Calculated properties

| crystal | symmetry | system | method | remark | E_surf [J/m2] | experiment |
|---|---|---|---|---|---|---|
| Ti3N2 | Immm | (130) surface | r2SCAN | - | 1.79 | - |
| RbK2Ag3P2 | R-3m | (0001) surface | r²SCAN+rVV10 | may be polar | 0.56 | - |
| Cu6ZnFe2Sn3S12 | I-4 | (116) surface | r2SCAN | may be polar | 0.44 | - |
| Zr3HgO (001) surface | Cmcm, No. 63 | - | r²SCAN+rVV10 | - | 1.98 | - |
| InAlS3 (0001) surface | P6_1, No. 169 | - | r²SCAN+rVV10 | may be polar | 0.67 | - |
| Sc2MgGe2 (110) surface | P4/mbm, No. 127 | - | r2SCAN | - | 1.45 | - |
| anti-K2NiF4-type Ca4P2O (001) surface | - | - | r²SCAN+rVV10 | - | 0.81 | - |
| ZnAlON (010) surface | Pca2_1, No. 29 | - | r²SCAN+rVV10 | - | 1.33 | - |
| Zr3PdC (011) surface | Cmcm, No. 63 | - | r2SCAN | - | 1.79 | - |
| gadolinium sesquioxide (111) surface | Ia-3, No. 206 | - | r2SCAN | - | 0.98 | - |
| yttrium nickel borocarbide (114) surface | I4/mmm, No. 139 | no spin | r2SCAN | - | 1.98 | - |
| beta-Si3N4 | P63/m | (12-30) surface | r2SCAN | - | 2.44 | Si3N4 (phase not stated): mean surface energy 1.8 J/m² (clean powder surface) |
| V5Ru2Os (101) surface | I4/mmm, No. 139 | - | r²SCAN+rVV10 | - | 3.58 | - |
| Mn2AlCr3S8 (02-21) surface | R-3m, No. 166 | - | r2SCAN | - | 0.94 | - |
| AgCr2Te4 (111) surface | Fd-3m, No. 227 | - | r2SCAN | - | 0.59 | - |
| Fe3ZnC (01-12) surface | R-3m, No. 166 | - | r2SCAN | - | 2.45 | - |